Co₂Cu₂GaIn (P6̄m2, no. 187) | MACE-MPA-0 (machine-learned potential) | E_form: 0.1 eV per atom